Within HSE06 on r²SCAN geometries, an H atom (neighbours Ga at 1.62 Å (which has 3 O), Zn at 1.77 Å (4 O); nearest O at 2.50 and 2.60 Å) at interstitial H (charge -1; as H on metal; nearest metals Ga at 1.6 Å, Zn at 1.8 Å, Ga at 3.0 Å, Zn at 3.2 Å and Ga at 3.3 Å) in low-density non-crystalline InGaZnO₄ (mass density 5.24 g/cm³) (remark: such values missed their lab check, which had only other elements; a learned potential made the glass; usually not the lowest form at this charge) is found to have a nuclear quadrupole coupling constant C_Q of ²H of 0.071 MHz and a quadrupole asymmetry parameter η of 0.39. Within HSE06 on r²SCAN geometries, an H atom (neighbours Zn at 1.82 Å (which has 5 O), In at 1.93 Å (4 O); nearest O at 2.48 and 2.50 Å) at interstitial H (charge -1; as H on metal; nearest metals Zn at 1.8 Å, In at 1.9 Å, Zn at 2.9 Å, Ga at 3.0 Å and Zn at 3.2 Å) in non-crystalline In–Ga–Zn oxide with [In]:[Ga]:[Zn] = 1:1:2 (remark: such values missed their lab check, which had only other elements; a learned potential made the glass; usually not the lowest form at this charge) is found to have a nuclear quadrupole coupling constant C_Q of ²H of 0.034 MHz and a quadrupole asymmetry parameter η of 0.70.